WMoGe2Si2 [P4/mmm] | r2SCAN meta-GGA | density of states within about 0.4 eV of the Fermi energy: 0.152 states/eV per atom
Ti₂ZnN MAX phase, Ni atom occupying a Zn lattice site, 1 in 8 | r2SCAN meta-GGA | density of states within about 0.4 eV of the Fermi energy: 0.538 states/eV per atom
Zr5Sn3N [P63/mcm], neutral Zr interstitial, 36-atom cell | HSE06 hybrid DFT | density of states within about 0.4 eV of the Fermi energy: 0.403 states/eV per atom
Ta4PdIr11 [Ama2], far pair | GGA-PBEsol | density of states within about 0.4 eV of the Fermi energy: 0.399 states/eV per atom
C1 Sn1 Y2 [R3̄m] | HSE06 hybrid DFT | density of states within about 0.4 eV of the Fermi energy: 0.227 states/eV per atom
Mo4 Ta1 V3 [Pmmm] | OFR2 | density of states within about 0.4 eV of the Fermi energy: 0.853 states/eV per atom
Ba3 Mg2 Zn1 [P4/mmm] | r²SCAN+SOC | density of states within about 0.4 eV of the Fermi energy: 0.887 states/eV per atom
Cu1 Ir2 O6 [P4₂/mnm] | GGA-PBEsol | density of states within about 0.4 eV of the Fermi energy: 0.671 states/eV per atom
BaCo2Ge2 [I4/mmm] | GGA-PBEsol | density of states within about 0.4 eV of the Fermi energy: 0.534 states/eV per atom
Ba4GeP [P4/mmm] | MS0 | density of states within about 0.4 eV of the Fermi energy: 0.516 states/eV per atom
S4 Se2 Ti3 [P3m1], neutral S vacancy defect (site 4 of 4), 36-atom cell | HSEsol | density of states within about 0.4 eV of the Fermi energy: 0.248 states/eV per atom
Al4 Au8 Y1 [P1̄], neutral Au-on-Al antisite defect, 26-atom cell | GGA-PBEsol | density of states within about 0.4 eV of the Fermi energy: 0.350 states/eV per atom
Y3O [P6322], neutral Y interstitial, 24-atom cell | r²SCAN+D3(BJ) | density of states within about 0.4 eV of the Fermi energy: 0.887 states/eV per atom
Ge3 Rh1 Sr1 [I4mm], neutral Ge-on-Rh antisite defect, 25-atom cell | HSE06 hybrid DFT | density of states within about 0.4 eV of the Fermi energy: 0.273 states/eV per atom
Cr1 Hf1 N4 Zr2 [I4̄m2], neutral Hf vacancy defect, 32-atom cell | v2-sregTM | density of states within about 0.4 eV of the Fermi energy: 0.339 states/eV per atom | spin polarisation near the Fermi level: 22.22 % | largest on-site spin moment: 2.850 μ_B
Al11 Ru1 Y1 [P1̄], neutral Al vacancy defect (next to 9 Al, 1 Ru and 2 Y), 26-atom cell | r2SCAN meta-GGA | density of states within about 0.4 eV of the Fermi energy: 0.369 states/eV per atom